Simulation summary

| Crystal | System | Theory | Remark | Result |
|---|---|---|---|---|
| (100)-oriented 180° domain wall in tetragonal BaTiO$_{3}$ | at -3% biaxial strain across the polar axis | HSE06 on r²SCAN+rVV10 geometries | not checked against measurements | DW energy 34.8 mJ/m² |
| lone Cu adatom on the Pt-alloyed Ta(110) surface, with Pt in 25% of top-layer sites | - | r²SCAN+rVV10 | this method missed its lab check on metal adatoms; the added element's arrangement is assumed | atomic adsorption energy with respect to the isolated atom (negative means binding) -3.891 eV |
| elementary step CH$_{3}$NH* → CH$_{3}$* + NH* on TiN(100) with mixed N/Ti termination | - | RPBE//rev-vdW-DF2 | - | activation barrier relative to the adsorbed reactant 2.53 eV |
| amorphous gallium-zinc oxide (1:2 Ga:Zn) | O atom (neighbours Ga at 1.95 Å (which has 4 O), Zn at 1.99 Å (4 O), Zn at 2.14 Å (4 O), Zn at 2.15 Å (3 O); 2.77 Å from the defect) at an O vacancy holding one H (charge -1; as H on metal; the missing O was bonded to 2 Ga and 2 Zn; nearest metals Ga at 1.8 Å, Zn at 2.6 Å, Zn at 2.8 Å, Zn at 3.3 Å and Zn at 3.4 Å) | LAK ΔSCF on r²SCAN geometries | not checked against measurements; a learned potential made the glass; metals trap two of the electrons, and in HSE06 such forms are almost never as stable as charge +1; includes a lasting rearrangement of the glass; without the cell's charged background, about 0.2 eV higher per unit of positive charge | O 1s BE shift vs. mean O BE of the defect-free film -0.16 eV |
| a-SiO$_{2}$ (4.1 OH/nm²) | C atom (in C16H41HfN4; bonded to 3 H and C; C-C 1.53 Å; one of 7 alike) of reacted Hf(NEt2)4 (turned into C16H41HfN4 (with H from the slab, on O)), coverage 0.34 per nm² | PBEsol ΔSCF on r²SCAN+rVV10 geometries | its lab check passed, but had no case like this; one small patch, and a learned potential made the glass; the surface is metastable, as it has a lower form; other products may be lower | C 1s core-level binding energy (CLBE, from the surface's pre-adsorption vacuum level, aligned to one measured peak) 290.23 eV |
| the gas-phase dissociative ionization e⁻ + W(NH2) → W⁺ + NH2 + 2 e⁻ | - | B2GP-PLYP-D3(BJ)//ωB97X-D3(BJ) | not checked against measurements; a ground state's spin is unsure | thermodynamic threshold (T = 0 K) 11.49 eV |
| the reaction Rh(EtCp)(chd)* + O* → Rh(cyclo[CH2CHCHCHCHCH])(EtCp)* + OH* on Rh(211) | chd: 1,3-cyclohexadiene | harmonic transition-state theory on r²SCAN+rVV10//rev-vdW-DF2 | the same calculation in rev-vdW-DF2 missed its lab check on barriers; the barrier may be too low, as DFT didn't follow the whole path; a much lower path may exist; the slab's lower magnetic state isn't used | 200 °C forward rate constant per site at unit coverages, log10(k/s⁻¹) -7.2; 300 °C forward rate constant per site at unit coverages, log10(k/s⁻¹) -3.7; 400 °C forward rate constant per site at unit coverages, log10(k/s⁻¹) -1.2 |
| compressively strained SiO$_{2}$/Si(001) (1.5% biaxial) | Si atom (bonded to 1 H at 1.46 Å, 1 O at 1.64 Å and 2 Si at 2.32 to 2.34 Å; 0.7 Å into the Si from the interface) in a stack | PBEsol ΔSCF on HSE06 geometries | atoms' shifts narrowly missed their lab check; one small model of the interface; the frozen core made Si's shifts 12% too large in test molecules | Si 2p BE shift (reference: mean Si⁰ peak position inside the Si layer) 0.86 eV; Si 2p binding energy shift without final-state screening, measured from the average line inside the silicon 0.28 eV; final-state contribution to the Si 2p core-level shift relative to the mean line inside the silicon 0.58 eV |
| gas-phase reaction CuCl(PF3) → CuCl + PF3 | - | PBE0-D3(BJ) | this method missed its lab check | BDE at 298 K 154.7 kJ mol⁻¹; reaction entropy change at 298 K, 1 bar 151 J/(mol K) |
| C11b WSi2(110) / 4 atomic planes of rock-salt TiN(001) / C11b WSi2(110) junction | listed from the bottom up, matched at 6:12:6 surface cells, strained by up to 2.3%, each crystal's close-packed rows turned from the last one's by 3° then 3° | r²SCAN | an idealized interface | perpendicular distance from the topmost atomic plane of TiN to the first atomic plane of the WSi$_{2}$ above 2.55 Å; min. N-Si interatomic distance, TiN/WSi$_{2}$ (top interface) 1.98 Å; min. N-W interatomic distance, TiN/WSi$_{2}$ (top interface) 2.31 Å; min. Ti-Si interatomic distance, TiN/WSi$_{2}$ (top interface) 2.58 Å; min. Ti-W interatomic distance, TiN/WSi$_{2}$ (top interface) 2.68 Å |
| low-density amorphous InGaZnO$_{4}$ (5.53 g/cm³) | H atom (neighbours In at 1.78 Å (which has 3 O); nearest O at 2.73 and 2.77 Å) at an O vacancy holding one H (charge 0; as H on metal; the missing O was bonded to 4 In; nearest metals In at 2.1 Å, In at 2.2 Å, In at 2.6 Å, In at 2.7 Å and Ga at 3.6 Å) | LAK on r²SCAN geometries | not checked against measurements; a learned potential made the glass; this form is never the stable one in HSE06 | isotropic part of the ¹H hyperfine tensor 62.9 MHz; principal hyperfine parameter A$_{ii}$ of ¹H (smallest in magnitude) 61.5 MHz; ¹H hyperfine interaction along the principal axis of second-strongest coupling 62.4 MHz; principal ¹H hyperfine coupling constant of greatest magnitude 64.8 MHz |
| amorphous indium-gallium oxide (1:2 In:Ga) | In atom (bonded to 5 O at 2.07 to 2.18 Å), defect-free, quenched sample 1 | r²SCAN | such values missed their lab check, which had only other elements; a learned potential made the glass | nuclear quadrupole interaction constant C_Q(¹¹⁵In) -244 MHz; quadrupolar asymmetry parameter η$_{Q}$ 0.79 |
| ZnTe (zinc telluride) | 300 K, relaxation-time approximation | PBEsol (partly with r²SCAN force constants) + Boltzmann transport (3- and 4-phonon and isotope scattering) | - | cutoff phonon mean free path for 10% accumulation of κ$_{lat}$ 26 nm; cutoff phonon mean free path for 50% accumulation of κ$_{lat}$ 570 nm; cutoff phonon mean free path for 90% accumulation of κ$_{lat}$ 3000 nm |
| amorphous MoO3 with 4.1 OH per nm² (a model of molybdenum's native oxide) | reaction [C6H5N]H* + Hf(NMe2)4 → [C6H5N]Hf(NMe2)3* + HNMe2 (Hf(NMe2)4 = tetrakis(dimethylamido)hafnium) at a full inhibitor layer of aniline (bound by aniline + OH* → C6H6N* + H2O; 2.7 per nm²), less one molecule per cell,, 1.46 nm² cell, gas at 10 Pa | transition-state theory on r²SCAN+rVV10 | not checked against measurements; a higher saddle may lie on the way; a structure isn't fully relaxed; from a constrained structure, not a true saddle; its electronic state is in doubt; one patch of a glass that a learned potential made; with estimated vibrations | log10 of the net turnover frequency in s⁻¹ at 150 °C, neglecting competing reactions 0.8; log10 of the net turnover frequency in s⁻¹ at 250 °C, neglecting competing reactions 3.0; log10 of the net turnover frequency in s⁻¹ at 350 °C, neglecting competing reactions 2.4 |
| Si (elemental silicon) | interstitial oxygen adjacent to substitutional platinum (O$_\text{i}$–Pt$_\text{Si}$), charge +1, Cs symmetry | r²SCAN | - | average O–Si bond length (2 bonds of the defect O, 64-site supercell, single k-point) 1.619 Å; total spin magnetic moment 1 μB |
| second transition state in the aqueous cleavage of the B-O bond of B(OH)2-OSi(OH)3 (a cluster model of borosilicate glass) by water (helped by H3PO4) | 3 further explicit waters, etchant at 1 mol/L, associative path; at this point: 2 H transfers | ωB97M-V/SMD//B3LYP-D4 | - | WBI(B–O_leaving) 0.54; intrinsic atomic orbital partial charge on the central boron atom 0.90 e; IAO atomic charge on the departing O atom -0.82 e |
| single Au adatom on free-standing monolayer h-BN with one B monovacancy under 2% biaxial tensile strain | where it lands | r²SCAN+rVV10 | - | net atomic charge of Au from Bader analysis 0.73 e; m$_{Hirshfeld}$(Au) 0.78 μB; net spin moment 2 μB; nearest-neighbour Au–N distance 2.03 Å |
| an isolated pair of neutral C and Ir atoms | lowest electronic state found, classical scattering by the repulsive part of the potential, by centre-of-mass energy | scalar-relativistic ωB97M-V | not checked against measurements | transport cross section at 100 eV 2.53 Å²; transport cross section at 300 eV 1.60 Å²; transport cross section at 1000 eV 0.812 Å²; transport cross section at 3000 eV 0.381 Å² |
| vapor-phase conversion of IrCl(CO)$_{3}$ into IrH(NH$_{2}$)Cl(CO)$_{3}$ via NH$_{3}$ oxidative addition | - | PW6B95-D3(BJ)//ωB97X-D3(BJ) | the same calculation in ωB97M-V missed its lab check on transition metals' reaction enthalpies | reaction enthalpy ΔH$_{r}$ (298 K) 73.3 kJ mol⁻¹ |
| indium replacing one host atom in the outermost plane of the ruthenium (0001) surface | - | BEEF-vdW on rescaled rev-vdW-DF2 geometries | the same calculation in rev-vdW-DF2 missed its lab check on pure metals | substitutional incorporation energy (In source: gaseous InH$_{3}$ minus 3/2 H$_{2}$, Ru sink: crystalline Ru) -3.33 eV; ΔE$_{seg}$ (this site minus the equivalent site at 4.2 Å depth) -2.34 eV |
| Ge (germanium) | substitutional phosphorus adjacent to substitutional boron (PGe–BGe), at the measured lattice, charge 0, atom: Ge with 1 P at 2.45 Å and 3 Ge at 2.46 to 2.49 Å, 2.4 Å from the defect | r²SCAN ΔSCF | such values missed their lab check; one k-point can split like atoms by about 0.3 eV | Ge 2p BE shift vs. pristine crystal 0.36 eV; initial-state contribution to the Ge 2p core-level shift relative to the perfect crystal 0.34 eV; core-hole screening component of the germanium 2p XPS chemical shift vs. the defect-free crystal 0.02 eV |
| amorphous indium gallium zinc oxide with an atomic ratio of In:Ga:Zn = 1:1:2 | Ga atom (bonded to 4 O at 1.82 to 1.88 Å), defect-free, quenched sample 4 | r²SCAN with semicore states | such values missed their lab check; a learned potential made the glass | nuclear quadrupole coupling constant C_Q of ⁷¹Ga -16.1 MHz |
| hydroxylated α-Al$_{2}$O$_{3}$(0001) surface with 15.3 bridging OH groups per nm² | Al atom (in AlCl; bonded to Cl, and to 3 O of the surface) of the adsorbed product of the step O-H* + O-AlMeCl* → (O)2AlCl* + CH4 (earlier: AlMe2Cl monomer binds at O-H and loses Me as CH4), coverage 0.73 per nm² | PBEsol ΔSCF on r²SCAN+rVV10 geometries | its lab check passed, but had no case like this; the product may have lower forms | Al 2p3/2 binding energy shift relative to the substrate peak 0.58 eV |
| SrHfO$_{3}$ perovskite | stress-free, space group Pnma | r²SCAN+rVV10 | not checked against measurements | CN_eff(Hf) 6; largest Hf displacement magnitude u$_{max}$ from ideal positions 0.00 Å; largest O displacement magnitude u$_{max}$ from ideal positions 0.41 Å |